bare W(110) vs. amorphous Si3N4, NH2 and NH densities 4.3 and 4.3 nm⁻², initial uptake of tetrakis(dimethylamido)hafnium after the inhibitor trichloro(propyl)silane (100 Pa; a layer with a one-molecule gap in each cell wherever it stays), P_prec = 10 Pa
functional: transition-state theory on optB88-vdW//r2SCAN+rVV10 (no better than guessing on published processes)
remark: r2SCAN+rVV10 missed its lab check on sticking probabilities; first steps on ideal surfaces, not a film's selectivity; one patch of a glass that a learned potential made; the slab has a lower form; this approach missed its lab check on selectivity; uptake on Si3N4 may be too low; uptake on W(110) is rough
log10 of the uptake rate on W(110) over that on Si3N4 (150 °C): 16.0
log10 of the uptake rate on W(110) over that on Si3N4 (250 °C): 15.0